Q: What does r²SCAN give for Sc2GaSn3 (space group I4_1/amd)?
A: The crystal density is 6.46 g/cc, the formation energy with respect to competing phases is 35 meV atom⁻¹, the cohesive energy per atom is 3.90 eV per atom and the DOS at EF is 0.44 per eV per atom.

Q: What does r2SCAN+rVV10 give for Ir2SnSb (space group P-6m2)?
A: The crystal density is 13.48 g/cc, the formation energy with respect to competing phases is 28 meV atom⁻¹, the cohesive energy per atom is 5.62 eV per atom and the DOS at EF is 0.40 per eV per atom.

Task: estimate the r²SCAN result for CaCu9Cd2 (space group P4/mbm).
Answer: crystal density 8.02 g/cc, formation energy with respect to competing phases 17 meV atom⁻¹, cohesive energy per atom 3.35 eV per atom and DOS at EF 0.37 per eV per atom

Q: What does r2SCAN+rVV10 give for Mg4ZnTe5 (space group R3m)?
A: The crystal density is 4.11 g/cc, the formation energy with respect to competing phases is 13 meV atom⁻¹ and the cohesive energy per atom is 3.06 eV per atom.

Q: What does r²SCAN give for UH8C6O6 (space group P-1)?
A: The crystal density is 2.91 g/cc, the formation energy with respect to competing phases is 119 meV atom⁻¹ and the cohesive energy per atom is 5.14 eV per atom.

Task: estimate the r²SCAN result for VMo3 (space group Fm-3m).
Answer: crystal density 9.38 g/cc, formation energy with respect to competing phases 3 meV atom⁻¹, cohesive energy per atom 5.48 eV per atom and DOS at EF 0.50 per eV per atom

Task: estimate the r2SCAN+U result for scheelite-type BaWO4 (space group I41/a).
Answer: crystal density 6.33 g/cc and formation energy with respect to competing phases -86 meV atom⁻¹
In experiments on BaWO4 (I41/a), the density is 6.4 g/cm³ (tetragonal).

Task: estimate the r²SCAN result for Sc3Ni2 (space group R-3).
Answer: crystal density 4.65 g/cc, formation energy with respect to competing phases 36 meV atom⁻¹, cohesive energy per atom 4.63 eV per atom and DOS at EF 1.22 per eV per atom

Q: What does r²SCAN give for Sr4PdO6 (space group R-3c)?
A: The crystal density is 5.65 g/cc, the formation energy with respect to competing phases is -29 meV atom⁻¹ and the cohesive energy per atom is 5.01 eV per atom.

Q: What does r²SCAN give for CrMnB3 (space group Cmcm)?
A: The crystal density is 5.78 g/cc, the formation energy with respect to competing phases is -4 meV atom⁻¹, the cohesive energy per atom is 5.46 eV per atom and the DOS at EF is 0.34 per eV per atom.

Q: What does r²SCAN give for La3ZnGaGe4 (space group Cm)?
A: The crystal density is 6.65 g/cc, the formation energy with respect to competing phases is 15 meV atom⁻¹, the cohesive energy per atom is 4.32 eV per atom and the DOS at EF is 0.20 per eV per atom.

Task: estimate the r²SCAN result for Zn2SnGeP4 (space group I-4).
Answer: crystal density 4.36 g/cc, formation energy with respect to competing phases 7 meV atom⁻¹ and cohesive energy per atom 3.23 eV per atom

Q: What does r2SCAN+rVV10 give for Al2Te3 (space group Cc)?
A: The crystal density is 4.55 g/cc, the formation energy with respect to competing phases is 5 meV atom⁻¹ and the cohesive energy per atom is 3.52 eV per atom.
Experiment gives Al2Te3 (disordered-vacancy wurtzite type, P63mc) a density of 4.54 g/cm³. Experiment gives Al2Te3 (phase not stated) a cohesive energy of 3.36 eV per atom (heats of formation).

Q: What does GGA-PBEsol give for ScZrTcRu (space group F-43m)?
A: The crystal density is 8.42 g/cc, the formation energy with respect to competing phases is 77 meV atom⁻¹ and the DOS at EF is 1.22 per eV per atom.

Q: What does r2SCAN+U give for LiCr(CO3)2 (space group R-3)?
A: The crystal density is 3.29 g/cc and the formation energy with respect to competing phases is -53 meV atom⁻¹.

Q: What does r²SCAN give for La3AlO6 (space group Cmc21)?
A: The crystal density is 5.76 g/cc, the formation energy with respect to competing phases is 23 meV atom⁻¹ and the cohesive energy per atom is 6.87 eV per atom.

Q: What does r2SCAN+rVV10 give for Ca2TeSe (space group R3m)?
A: The crystal density is 3.05 g/cc, the formation energy with respect to competing phases is 355 meV atom⁻¹ and the cohesive energy per atom is 4.19 eV per atom.

Task: estimate the r²SCAN result for Pt5Cu2Ge (space group Cmmm).
Answer: crystal density 17.07 g/cc, formation energy with respect to competing phases 13 meV atom⁻¹, cohesive energy per atom 5.26 eV per atom and DOS at EF 0.57 per eV per atom

Task: estimate the r2SCAN+rVV10 result for Ag3SbTe3 (space group R3c).
Answer: crystal density 6.90 g/cc, formation energy with respect to competing phases 52 meV atom⁻¹ and cohesive energy per atom 2.88 eV per atom

Task: estimate the r²SCAN result for AcHf2N3 (space group Immm).
Answer: crystal density 11.68 g/cc, formation energy with respect to competing phases -5 meV atom⁻¹, cohesive energy per atom 6.82 eV per atom and DOS at EF 0.28 per eV per atom

Q: What does r²SCAN give for Li7TaO6 (space group R3)?
A: The crystal density is 4.21 g/cc, the formation energy with respect to competing phases is 36 meV atom⁻¹ and the cohesive energy per atom is 4.94 eV per atom.

Task: estimate the r²SCAN result for Ti3ZnB4 (space group Pmmm).
Answer: crystal density 5.17 g/cc, formation energy with respect to competing phases 14 meV atom⁻¹, cohesive energy per atom 5.93 eV per atom and DOS at EF 0.18 per eV per atom

Task: estimate the r²SCAN result for Y5SbSe4 (space group Immm).
Answer: crystal density 5.83 g/cc, formation energy with respect to competing phases 12 meV atom⁻¹, cohesive energy per atom 5.21 eV per atom and DOS at EF 0.48 per eV per atom

Q: What does r²SCAN give for Sc5Se4S (space group I4/m)?
A: The crystal density is 4.78 g/cc, the formation energy with respect to competing phases is 36 meV atom⁻¹, the cohesive energy per atom is 5.19 eV per atom and the DOS at EF is 0.38 per eV per atom.